{"compound": "TlFeCl3", "space_group": "C2/m", "method": "r2SCAN+U+rVV10 shifted to the HSE06 gap", "lowest photon energy with direct absorption coefficient α_dir ≥ 1 μm⁻¹ [eV]": 3.73, "theoretical absorption edge offset above E_g [eV]": 0.03, "lowest photon energy with direct absorption coefficient α_dir ≥ 10 μm⁻¹ [eV]": 5.32, "α_dir(589 nm) [per μm]": 0.00, "maximum theoretical PV efficiency for a 0.5-micrometer-thick absorber (direct absorption only) [%]": 0.3}
{"compound": "La₂Fe₃Co", "space_group": "No. 166", "method": "DFT-r2SCAN", "magnitude of e²qQ/h at the Co site [MHz]": 10.2, "highest pure quadrupole resonance frequency of cobalt [MHz]": 2.18, "V_zz at the Fe nucleus [×10²¹ V/m²]": -5.45, "quadrupole asymmetry parameter for iron": 0.20}
{"compound": "BiCoVO5", "space_group": "P-1", "method": "r2SCAN+U", "stiffness coefficient c45 [GPa]": 22.4, "stiffness coefficient c46 [GPa]": 0.9, "stiffness coefficient c56 [GPa]": 6.1}
{"compound": "Ag2TeS", "space_group": "Cmc21", "method": "r2SCAN+rVV10", "remark": "metallic, and in good metals electrons carry most of the heat", "bulk-to-shear modulus ratio": 5.70, "speed of longitudinal sound waves [km s⁻¹]": 3.10, "shear-wave speed c_s [km s⁻¹]": 1.17, "average sound speed v_avg [km s⁻¹]": 1.33, "Debye temperature [K]": 136, "amorphous limit of the lattice thermal conductivity [W m-1 K-1]": 0.36}